First-principles data

With r2SCAN, we obtain for ordered CdSe0.25S0.75 (No. 215) a bulk modulus B of 58 GPa.